Computed values

With DFT (r2SCAN), we obtain for LaScAg2Cd2As4 (No. 156) (using the LaScAg2Cd2P4 cell parameters) a calculated Eg^dir of 0.747 eV.

Calculations on Na2IrF6 (P-31m) (+0.5% biaxial strain in the (0001) plane) with DFT-PBEsol yield a net magnetization of 0.11 μ_B/atom.